formula, symmetry, case, theory, work function Φ [eV]
intermetallic CaZn5, "P6/mmm, No. 191", (21-30) face, r²SCAN, 3.44